Computed values

Q: What does SOGGA11 give for VCr2Co3Rh2 [C2/m] (remark: doubtful: it includes the strain energy of another functional's geometry)?
A: The ΔH$_{mix}$ relative to VCr$_2$Rh$_5$ (I4/mmm) and VCr$_2$Co$_5$ (I4/mmm) is -0.923 meV per atom.